Simulation summary

Compound & Case & Functional & Remark & Result \\
\hline
slab model of the orthorhombic Pca21 ZrO2 (001) surface (free-standing, 3 cation layers) & polar along c, 1×2 lateral cell, O²⁻ excess on the positive face and equal deficit on the negative face, each 1 per 53 Å² & r2SCAN+rVV10 & not checked against measurements; it may have no barrier to the lower form; only metastable & layer-averaged cation Bader charge (cation layer 1, numbered from the positive face of the polarisation) 2.58 e; layer-averaged cation Bader charge (cation layer 2, numbered from the positive face of the polarisation) 2.66 e; layer-averaged cation Bader charge (cation layer 3, numbered from the positive face of the polarisation) 2.59 e \\
bare Ta(110) & ordered monolayer of the thiol C10H5F17S (R-SH → RS* + ½ H2, R = 1H,1H,2H,2H-perfluorodecyl), 3.72 molecules per nm², 2 per cell & rev-vdW-DF2 & this kind of calculation missed its lab check; such tilts were far too large & average tail tilt angle from the surface normal 18 degrees \\